First-principles data

Compound & Space group & Method & Result & experimental value \\
\hline
Ba₂InSe₄ & P-1 & r2SCAN+rVV10 shifted to the HSE06 gap & RI (λ = 589 nm, close to the ac-plane normal) 2.49; principal refractive index at 589 nm (axis inclined 8° to c) 2.53; n (λ = 589 nm, E nearly ⊥ bc) 2.58 & - \\
RbCdGaF₆ & Imma & r2SCAN shifted to the HSE06 gap & a-axis refractive index at 589 nm 1.47; refractive index along the b axis at 589 nm 1.47; nc(589 nm) 1.46 & - \\
Nb₂VW₂Mo₄ & C2/m & r²SCAN & CIELAB lightness L* 81; CIE a* 1; CIELAB b* 0.00; colour coordinate C* (CIELAB) 1 & - \\
Ni₃InSnS₂ & R-3m & r²SCAN & shear modulus G 42.7 GPa; Young's modulus 110 GPa; Poisson's ratio (μ) 0.29; D_calc 7.01 g/cc; modulus of hydrostatic compression 86.1 GPa; universal elastic anisotropy index 0.36 & - \\
ScZn₄Ga & P6/mmm & r²SCAN & average Bader charge of Sc 1.46 e; average Bader charge of Zn -0.31 e; average Bader charge of Ga -0.21 e & - \\
KIn₂Sn₂Br₇ & Imm2 & r2SCAN+rVV10 & effective mass of electrons along the crystallographic a axis 0.38 m_0; electron effective mass along the b axis 1.2 m_0; electron mass parallel to the c-axis 1.3 m_0 & - \\
YPdF₇ & P2₁/c & r²SCAN & electron effective mass 5.80 m_0 & - \\
ordered Cs₀.₈Rb₀.₂H & R-3m & r2SCAN+rVV10 & 5p-projected electron count per Cs site in the occupied bands 6.0; centroid of the occupied Cs 5p PDOS (E_VBM = 0) -8.44 eV; 4p-projected electron count per Rb site in the occupied bands 6.0; centroid of the occupied Rb 4p PDOS (E_VBM = 0) -10.75 eV; 1s-projected electron count per H site in the occupied bands 1.6; centroid of the occupied H 1s PDOS (E_VBM = 0) -0.68 eV & - \\
YUO₄ & R-3m & r2SCAN+U & electron effective mass 12.00 m_0 & - \\
RhGeTe3 & R-3 & r2SCAN+rVV10 & shear modulus G 20.1 GPa; Young's modulus 51.1 GPa; Poisson's ratio (μ) 0.27; D_calc 6.92 g/cc; modulus of hydrostatic compression 27.0 GPa; universal elastic anisotropy index 4.9 & - \\
CuO & I4/m & r²SCAN & energy above the convex hull 86 meV atom⁻¹; cohesive energy 4.05 eV/atom; D_calc 5.85 g/cc & CuO (C2/c): cohesive energy 741 kJ/mol (heats of formation); CuO (monoclinic, C2/c): density 6.45 g/cm³ (293 K) \\
RbV2AsO8 & P-3 & r2SCAN shifted to the HSE06 gap & n(0) 1.91; ε∞ 3.63; refractive index n (λ = 589 nm) 1.96; long-wavelength Δn 0.076; 589 nm birefringence 0.078; Abbe value 24 & - \\